Calculated properties

NaCsTe in P4/nmm, No. 129, n-type carriers by r2SCAN+SOC -> Seebeck coefficient (1e+18 cm⁻³ doping, 600 K) -428 μV/K, Seebeck coefficient (1e+19 cm⁻³ doping, 600 K) -241 μV/K, Seebeck coefficient (1e+20 cm⁻³ doping, 600 K) -120 μV/K
MnFeO4B in Pnma, No. 62 by r2SCAN+U (remark: without LO-TO splitting) -> highest phonon wavenumber at q = 0 (without LO–TO splitting) 1366 cm^-1